Simulation summary

amorphous GeSe network, reaction Ge-Se + NH3 → Ge-NH2 + H-Se of one molecule with one Ge-Se bond, single 2.5 Å bond picked for low TS energy, attacked Ge 2-fold coordinated by Se, leaving Se 2-fold coordinated by Ge, bond angle at that Se 93° | PBE0-D3(BJ) on r²SCAN+rVV10 geometries (remark: not checked against measurements; a learned potential made the glass) | E(pre-reaction complex) − E(empty glass) − E(free molecule) -0.65 eV